{"formula": "initially bare Rh(100), after adsorbing 13.9 S per nm²", "case": "1.15 nm² cell", "xc": "r2SCAN+rVV10", "remark": "a rebuilt layer, which a real surface needn't reach; its electronic state is in doubt; r2SCAN+rVV10's magnetism here may be an artefact", "mean Bader charge before the modification, lifted surface Rh bonded to 3 S of the added atoms [e]": -0.04, "mean net Bader charge after modification, lifted surface Rh atoms bonded to 3 added S atoms [e]": 0.22, "average length of the intact Rh–Rh back bonds before surface modification, for a lifted surface Rh that binds 3 added S [Å]": 2.679, "⟨d_Rh–Rh⟩ of intact back bonds on the modified surface (lifted surface Rh bearing 3 added S) [Å]": 2.825}
{"formula": "HF-modified α-Al2O3(1-102) (12.3 molecules/nm² adsorbed on the bare surface)", "case": "1.22 nm² surface cell", "xc": "r2SCAN+rVV10", "remark": "a rebuilt layer, which a real surface needn't reach", "mean Bader charge before the modification, lifted surface Al bonded to 5 F of the added atoms [e]": 2.58, "mean net Bader charge after modification, lifted surface Al atoms bonded to 5 added F atoms [e]": 2.64}
{"formula": "hydroxyl-covered MgO(111) with a starting bridging OH coverage of 13.1 nm⁻², after ligand exchange of 13.1 OH per nm² for Br", "case": "0.92 nm² surface cell", "xc": "r2SCAN+rVV10", "remark": "a rebuilt layer, which a real surface needn't reach", "mean net atomic charge (Bader) before modification, surface Mg that gains 3 added Br neighbors [e]": 1.75, "avg. Bader partial charge, surface Mg carrying 3 added Br, after modification [e]": 1.73, "mean d(Mg–O) of intact back bonds, pre-modification, surface Mg receiving 3 added Br [Å]": 2.102, "average backbond length to O after the modification for surface Mg bound to 3 of the added Br (intact backbonds only) [Å]": 2.021}
{"formula": "Br-covered Ru(10-10) at a coverage of 17.4 Br atoms/nm², starting from the clean surface", "case": "0.92 nm² surface cell", "xc": "r2SCAN+rVV10", "remark": "a lower structure may exist; a rebuilt layer, which a real surface needn't reach; its electronic state is in doubt; r2SCAN+rVV10's magnetism here may be an artefact", "mean net atomic charge (Bader) before modification, surface Ru that gains 1 added Br neighbors [e]": -0.03, "avg. Bader partial charge, surface Ru carrying 1 added Br, after modification [e]": 0.13, "average backbond length to Ru before the modification for surface Ru bound to 1 of the added Br (intact backbonds only) [Å]": 2.645, "mean bond distance from surface Ru carrying 1 added Br to its back-bonded Ru neighbours, intact bonds, after modification [Å]": 2.642}
{"formula": "H-covered Co(0001) at a coverage of 19.0 H atoms/nm², starting from the clean surface", "case": "0.63 nm² surface cell", "xc": "r2SCAN+rVV10", "mean net atomic charge (Bader) before modification, surface Co that gains 3 added H neighbors [e]": -0.02, "avg. Bader partial charge, surface Co carrying 3 added H, after modification [e]": 0.28, "average backbond length to Co before the modification for surface Co bound to 3 of the added H (intact backbonds only) [Å]": 2.442, "mean bond distance from surface Co carrying 3 added H to its back-bonded Co neighbours, intact bonds, after modification [Å]": 2.467}
{"formula": "H/GaAs(110) with 4.4 H atoms nm⁻² adsorbed on the originally clean surface", "case": "1.35 nm² surface cell", "xc": "r2SCAN+rVV10", "mean net atomic charge (Bader) before modification, surface As that gains 1 added H neighbors [e]": -0.63, "avg. Bader partial charge, surface As carrying 1 added H, after modification [e]": -0.32, "mean d(As–Ga) of intact back bonds, pre-modification, surface As receiving 1 added H [Å]": 2.435, "average backbond length to Ga after the modification for surface As bound to 1 of the added H (intact backbonds only) [Å]": 2.451}
{"formula": "O-covered Ag(111) at a coverage of 27.8 O atoms/nm², starting from the clean surface", "case": "0.86 nm² surface cell", "xc": "r2SCAN+rVV10", "remark": "a rebuilt layer, which a real surface needn't reach; the slab may be too thin", "mean Bader charge before the modification, lifted surface Ag bonded to 2 O of the added atoms [e]": 0.00, "mean net Bader charge after modification, lifted surface Ag atoms bonded to 2 added O atoms [e]": 0.55, "average length of the intact Ag–Ag back bonds before surface modification, for a lifted surface Ag that binds 2 added O [Å]": 2.881, "⟨d_Ag–Ag⟩ of intact back bonds on the modified surface (lifted surface Ag bearing 2 added O) [Å]": 3.105}
{"formula": "Br/InP(110) with 2.7 Br atoms nm⁻² adsorbed on the originally clean surface", "case": "1.47 nm² surface cell", "xc": "r2SCAN+rVV10", "remark": "a rebuilt layer, which a real surface needn't reach", "mean net atomic charge (Bader) before modification, surface In that gains 1 added Br neighbors [e]": 0.90, "avg. Bader partial charge, surface In carrying 1 added Br, after modification [e]": 1.01, "mean d(In–P) of intact back bonds, pre-modification, surface In receiving 1 added Br [Å]": 2.538, "average backbond length to P after the modification for surface In bound to 1 of the added Br (intact backbonds only) [Å]": 2.531}
{"formula": "S adsorbed on clean Si(100)-p(2×2) with tilted dimers, 1.7 atoms/nm²", "case": "1.18 nm² surface cell", "xc": "r2SCAN+rVV10", "mean net atomic charge (Bader) before modification, surface Si that gains 1 added S neighbors [e]": -0.01, "avg. Bader partial charge, surface Si carrying 1 added S, after modification [e]": 0.47, "average backbond length to Si before the modification for surface Si bound to 1 of the added S (intact backbonds only) [Å]": 2.352, "mean bond distance from surface Si carrying 1 added S to its back-bonded Si neighbours, intact bonds, after modification [Å]": 2.328}
{"formula": "hexagonal La2O3(0001) + 11.6 HF/nm² (adsorbed on the bare surface)", "case": "1.20 nm² surface cell", "xc": "r2SCAN+rVV10", "remark": "a rebuilt layer, which a real surface needn't reach", "mean Bader charge before the modification, lifted surface O bonded to 2 H of the added atoms [e]": -1.40, "mean net Bader charge after modification, lifted surface O atoms bonded to 2 added H atoms [e]": -1.26, "initial mean length of the O–La back bonds that survive modification, for surface O that ends up lifted and bonded to 2 added H [Å]": 2.533, "⟨d(O–La)⟩ after modification (unbroken back bonds, lifted surface O bound to 2 added H) [Å]": 2.641}
{"formula": "HF-adsorbed fluorinated m-HfO2(-111) (rearranged, with surface F, 6.1 HF/nm²)", "case": "1.31 nm² surface cell", "xc": "r2SCAN+rVV10", "remark": "a rebuilt layer, which a real surface needn't reach", "mean Bader charge before the modification, lifted surface Hf bonded to 3 F of the added atoms [e]": 2.77, "mean net Bader charge after modification, lifted surface Hf atoms bonded to 3 added F atoms [e]": 2.89}
{"formula": "initially bare anatase TiO2(001), after adsorbing 5.5 HBr per nm²", "case": "1.28 nm² cell", "xc": "r2SCAN+rVV10", "remark": "a rebuilt layer, which a real surface needn't reach; the starting surface has a lower form", "mean net atomic charge (Bader) before modification, surface Ti that gains 1 added Br neighbors [e]": 2.29, "avg. Bader partial charge, surface Ti carrying 1 added Br, after modification [e]": 2.28, "mean d(Ti–O) of intact back bonds, pre-modification, surface Ti receiving 1 added Br [Å]": 1.945, "average backbond length to O after the modification for surface Ti bound to 1 of the added Br (intact backbonds only) [Å]": 1.937}
{"formula": "S-covered Au(100) at a coverage of 8.9 S atoms/nm², starting from the clean surface", "case": "1.34 nm² surface cell", "xc": "r2SCAN+rVV10", "remark": "a rebuilt layer, which a real surface needn't reach", "mean net atomic charge (Bader) before modification, surface Au that gains 1 added S neighbors [e]": 0.01, "avg. Bader partial charge, surface Au carrying 1 added S, after modification [e]": 0.08, "average backbond length to Au before the modification for surface Au bound to 1 of the added S (intact backbonds only) [Å]": 2.896, "mean bond distance from surface Au carrying 1 added S to its back-bonded Au neighbours, intact bonds, after modification [Å]": 2.932}
{"formula": "HCl/m-WO3(001) at a coverage of 5.5 HCl per nm², starting from the clean surface", "case": "1.08 nm² surface cell", "xc": "r2SCAN+rVV10", "mean net atomic charge (Bader) before modification, surface W that gains 1 added Cl neighbors [e]": 3.12, "avg. Bader partial charge, surface W carrying 1 added Cl, after modification [e]": 3.10, "mean d(W–O) of intact back bonds, pre-modification, surface W receiving 1 added Cl [Å]": 1.903, "average backbond length to O after the modification for surface W bound to 1 of the added Cl (intact backbonds only) [Å]": 1.893}
{"formula": "initially bare bixbyite Y2O3(111), after replacing 4.6 O per nm² by S", "case": "1.94 nm² cell", "xc": "r2SCAN+rVV10", "remark": "a rebuilt layer, which a real surface needn't reach", "mean net atomic charge (Bader) before modification, surface Y that gains 1 added S neighbors [e]": 2.19, "avg. Bader partial charge, surface Y carrying 1 added S, after modification [e]": 2.14, "mean d(Y–O) of intact back bonds, pre-modification, surface Y receiving 1 added S [Å]": 2.271, "average backbond length to O after the modification for surface Y bound to 1 of the added S (intact backbonds only) [Å]": 2.226}
{"formula": "tetragonal SrTiO3(001) with a SrO top layer, initially bare, after 7.4 HCl per nm² are adsorbed", "case": "1.21 nm² surface cell", "xc": "r2SCAN+rVV10", "remark": "a rebuilt layer, which a real surface needn't reach", "mean net atomic charge (Bader) before modification, surface O that gains 1 added H neighbors [e]": -1.39, "avg. Bader partial charge, surface O carrying 1 added H, after modification [e]": -1.33, "mean length of the intact back bonds to Sr, Ti before the modification (surface O bonded to 1 H of the added atoms) [Å]": 2.463, "mean length of the intact back bonds to Sr, Ti after the modification (surface O bonded to 1 H of the added atoms) [Å]": 2.451}